DFT results

amorphous Ta2O5 film surface with an areal OH density of 4.7/nm², MoO2Cl2 adsorbed on a full inhibitor layer of bis(dimethylamino)dimethylsilane (bound by SiMe2(NMe2)2 + H* → SiC4H12N* + C2H7N; 3.1 per nm²), 1.27 nm² of surface per supercell / transition-state theory on rev-vdW-DF2//r2SCAN+rVV10 (remark: not checked against measurements; one patch of a glass that a learned potential made; the slab has a lower form; with estimated vibrations) / Arrhenius desorption activation energy of the intact molecule at 400 °C: 0.70 eV / log10[k_des,mol (s⁻¹)] at 250 °C: 11.3 / log10[k_des,mol (s⁻¹)] at 400 °C: 12.9
MoBe12 (I4/mmm, no. 139), after r2SCAN structural relaxation / r2SCAN + Boltzmann transport with a constant relaxation time (remark: this method missed its lab check on Hall coefficients for a constant mean free path; the mean Hall coefficient's sign depends on the scattering that is assumed) / 295 K ordinary Hall coeff. (low field, B along a, − for electrons, + for holes): 4.76 ×10⁻¹⁰ m³/C / ordinary weak-field Hall coefficient at 295 K with the field along the c axis (negative for electron-like carriers): 12.0 ×10⁻¹⁰ m³/C / low-field ordinary Hall constant at 295 K, averaged over field directions (positive if hole-like): 7.18 ×10⁻¹⁰ m³/C